HSE06 gives RbMgH2F in P4/mmm a calculated E_gap of 3.9 eV. r2SCAN predicts that Sc₄Ni₃Zn in P4/mmm has a compression modulus of 107 GPa.